Within PBEsol ΔSCF on r²SCAN+rVV10 geometries, a surface Ir atom (bonded to 9 Ir, and to C and Cr of the adsorbate; 0.2 Å above the adsorbate-free surface's top heavy atom) beside reacted Cr(CO)6 (split into C4CrO4 (on Ir) and 2 × CO (on Ir)) on pristine Ir(111) (at a coverage of 0.98/nm²) (remark: its lab check passed, but had no case like this; other products may be lower) is found to have an Ir 4f7/2 core-electron binding energy (CEBE) from EF on a scale anchored to one measured line of 60.65 eV and an Ir 4f7/2 BE shift from the substrate signal of -0.16 eV.